2D heterostructure PtSeS/ZrS2 by r2SCAN+rVV10 with HSE06 band edges (remark: this method failed a lab check: barrier for holes) → hole barrier from the lower sheet into the upper -0.248 eV
2D heterostructure HfSeS/WS2 by r2SCAN+rVV10 with HSE06 band edges (remark: this method failed a lab check: barrier for holes) → hole barrier from the lower sheet into the upper 0.282 eV
ZrS2 on MoSe2 by r2SCAN+rVV10 with HSE06 band edges (remark: this method failed a lab check: barrier for holes) → hole barrier from the lower sheet into the upper 1.32 eV
2D heterostructure WTeSe/ZrS2 by r2SCAN+rVV10 with HSE06 band edges (remark: this method failed a lab check: barrier for holes) → hole barrier from the lower sheet into the upper -1.49 eV
2D heterostructure WSTe/MoxW1−xTe2 (x = 0.5) by r2SCAN+rVV10 with HSE06 band edges (remark: this method failed a lab check: barrier for holes) → hole barrier from the lower sheet into the upper -0.260 eV
HfS2 on SiH by r2SCAN+rVV10 with HSE06 band edges (remark: this method failed a lab check: barrier for holes) → hole barrier from the lower sheet into the upper 1.35 eV
2D heterostructure PtSeTe/MoSSe by r2SCAN+rVV10 with HSE06 band edges (remark: this method failed a lab check: barrier for holes) → hole barrier from the lower sheet into the upper -0.711 eV
2D heterostructure In2Se3-oct/CdPSe3 by r2SCAN+rVV10 with HSE06 band edges (remark: this method failed a lab check: barrier for holes) → hole barrier from the lower sheet into the upper 0.630 eV
2D heterostructure GeBi2Te4/antimonene by r2SCAN+rVV10 with HSE06 band edges (remark: this method failed a lab check: barrier for holes) → hole barrier from the lower sheet into the upper 0.441 eV
ZrS2 on SiH by r2SCAN+rVV10 with HSE06 band edges (remark: unreliable, as it has next to no gap; this method failed a lab check: barrier for holes) → hole barrier from the lower sheet into the upper 1.47 eV
2D heterostructure PtSTe/WSSe by r2SCAN+rVV10 with HSE06 band edges (remark: this method failed a lab check: barrier for holes) → hole barrier from the lower sheet into the upper -0.244 eV
MoO3 on Cu2WS4 by r2SCAN+rVV10 with HSE06 band edges (remark: unreliable, as it has next to no gap; this method failed a lab check: barrier for holes) → hole barrier from the lower sheet into the upper 1.98 eV
SiH on SnS2 by r2SCAN+rVV10 with HSE06 band edges (remark: unreliable, as it has next to no gap; this method failed a lab check: barrier for holes) → hole barrier from the lower sheet into the upper -1.83 eV
2D heterostructure ZrNBr/CdPSe3 by r2SCAN+rVV10 with HSE06 band edges (remark: this method failed a lab check: barrier for holes) → hole barrier from the lower sheet into the upper 0.774 eV
2D heterostructure SnSe2/WSe2 by r2SCAN+rVV10 with HSE06 band edges (remark: this method failed a lab check: barrier for holes) → hole barrier from the lower sheet into the upper 1.23 eV
2D heterostructure PtS2/WTe2 by r2SCAN+rVV10 with HSE06 band edges (remark: this method failed a lab check: barrier for holes) → hole barrier from the lower sheet into the upper 2.02 eV
2D heterostructure CdI2/MoO3 by r2SCAN+rVV10 with HSE06 band edges (remark: unreliable, as it has next to no gap; this method failed a lab check: barrier for holes) → hole barrier from the lower sheet into the upper -2.56 eV
2D heterostructure ZrSeS/PdS2 by r2SCAN+rVV10 with HSE06 band edges (remark: this method failed a lab check: barrier for holes) → hole barrier from the lower sheet into the upper -0.0332 eV
2D heterostructure BiOBr/WSi2N4 by r2SCAN+rVV10 with HSE06 band edges (remark: this method failed a lab check: barrier for holes) → hole barrier from the lower sheet into the upper 2.28 eV
2D heterostructure SnS/SnSe by r2SCAN+rVV10 with HSE06 band edges (remark: this method failed a lab check: barrier for holes) → hole barrier from the lower sheet into the upper 0.420 eV
2D heterostructure MoSi2N4/WSeS by r2SCAN+rVV10 with HSE06 band edges (remark: this method failed a lab check: barrier for holes) → hole barrier from the lower sheet into the upper 0.0747 eV
2D heterostructure GaGeTe/SbI3 by r2SCAN+rVV10 with HSE06 band edges (remark: this method failed a lab check: barrier for holes) → hole barrier from the lower sheet into the upper -1.12 eV